* H_i defect in amorphous Sn-Zn oxide, cation ratio Sn:Zn = 1:1, 155-atom sample no. 3: HISS + transition-state theory with r²SCAN prefactors (remark: a learned potential made the glass; the activation energy is too high, to judge by measurements on In-Ga-Zn oxides) activation energy of the defect's diffusivity at charge +1, 100 to 400 °C 1.14 eV, log10 of the Arrhenius prefactor of the diffusivity in cm²/s for charge +1 between 100 and 400 °C -1.6
* H at an interstitial site in amorphous In-Ga-Mg oxide (In:Ga:Mg = 1:1:1 at. ratio), 154-atom sample no. 3: HSE06 (relaxed in HSE06) + transition-state theory with r²SCAN prefactors (remark: a learned potential made the glass; the activation energy is too high, to judge by measurements on In-Ga-Zn oxides) activation energy of the defect's diffusivity at charge +1, 100 to 400 °C 1.49 eV, log10 of the Arrhenius prefactor of the diffusivity in cm²/s for charge +1 between 100 and 400 °C -1.0